When MoRh (#10) (at the lattice parameters of NbRh) is calculated with DFT (r2SCAN) (remark: without LO-TO splitting), the highest optical phonon frequency at Γ is 192 cm-1. We ran hybrid DFT (HSE06) on GaLuO3 (#167) (remark: without LO-TO splitting) and found that its highest optical phonon frequency at Γ is 735 cm-1.